DFT results

| Crystal | Space group | Case | Method | Result |
|---|---|---|---|---|
| SrSc2NbO6 | R32 | at 4.5 GPa | BLYP | mean atomic volume 13.0 Å3/atom |
| ScNbN2O | Cmmm | -1% uniaxial strain along [010] | PBE | elastic strain energy 0.815 meV per atom; uniaxial stress (tension positive) -1.483 GPa |
| Si3Ge2Sn | P3m1 | -0.5% biaxial strain in the (0001) plane | PBEsol | mean atomic volume 22.9 Å3/atom |
| Ta2Nb2CN3 | Cm | -1.5% uniaxial strain along [100] | r2SCAN | mean atomic volume 10.8 Å3/atom |
| ZrGa | Pnma | - | WC | density of states within about 0.2 eV of the Fermi energy 0.559 states/eV per atom |
| Ga5AlAs5Sb | P3m1 | - | GFN1-xTB (tight binding) | single-crystal elastic constant C13 30.37 GPa; single-crystal elastic constant C33 120.5 GPa; single-crystal elastic constant C44 21.35 GPa |
| LaZn | Pm-3m | - | PBE | bulk modulus 48 GPa |
| MgHgO2 | Amm2 | - | PBE | mean atomic volume 13.3 Å3/atom |
| TiAl | P-6m2 | -1% biaxial strain in the (0001) plane | LDA | frequency of the lowest Γ-point optical mode (negative values denote imaginary frequencies) 181.2 cm-1 |
| W4S3Se5 | P3m1 | +1% biaxial strain in the (0001) plane | HSE06@PBE | theoretical bandgap 1.14 eV |
| TaNb4N5 | Cm | - | r2SCAN | mean atomic volume 10.9 Å3/atom |
| Ta3VSe10 | Amm2 | - | r2SCAN | theoretical bandgap 0.43 eV |
| SnSiO4 | C2/m | - | HSE06@PBE | theoretical bandgap 4.55 eV |
| TiGa2 | P6/mmm | - | PBE | ρ 6.453 g/cm³; average nearest-neighbour interatomic distance 2.649 Å; lattice parameter a 4.361 Å; c-axis length 2.927 Å; average of the 3 shortest interatomic distances from the Ga site 2.518 Å |
| TiSi5N8 | I-4 | - | LDA | lattice parameter a 6.521 Å; c-axis length 6.496 Å; ρ 3.610 g/cm³; average nearest-neighbour interatomic distance 1.741 Å; shortest bond length from Si to its first coordination sphere 1.716 Å; distance from Si to its farthest first-shell neighbor 1.765 Å |
| Cu2MgMn3O8 | R-3m | - | PBE | ρ 5.101 g/cm³; average nearest-neighbour interatomic distance 1.956 Å; lattice parameter a 5.842 Å; c-axis length 14.68 Å; average of the 3 shortest interatomic distances from the Cu site 1.996 Å |
| Cd3ZnSe4 | P21 | +1% uniaxial strain along [001] | r2SCAN | mh* (harmonic average over directions) 0.280 mₑ; elastic strain energy 0.350 meV per atom; uniaxial stress (tension positive) 0.485 GPa |
| Li4Pd2AgAl | R-3m | on the lattice of Li4Au2AgAl | rev-vdW-DF2 | density of states within about 0.2 eV of the Fermi energy 0.327 states/eV per atom |
| Pb2OS | P-4m2 | - | rVV10 | lattice parameter a 4.748 Å; c-axis length 4.194 Å; ρ 8.122 g/cm³; average nearest-neighbour interatomic distance 2.675 Å |
| Tl2ClBr | Fd-3m | - | PET-OMAD-S (machine-learned potential) | ΔHf -0.92 eV/atom |
| WO2 | P42/mnm | on the lattice of PbO2 | PBEsol | average nearest-neighbour interatomic distance 2.109 Å; average of the 6 shortest interatomic distances from the W site 2.186 Å |
| Al2NP | P3m1 | - | HSEsol | theoretical lowest direct bandgap 0.215 eV |
| MnFe2Pt3Ni6 | Pmm2 | +3.6% biaxial strain in the (100) plane | LAK | net magnetic moment μ 1.35 μ_B/atom |
| AlIn2P2As | I-4m2 | - | PBEsol | frequency of the lowest Γ-point optical mode (negative values denote imaginary frequencies) 55.30 cm-1 |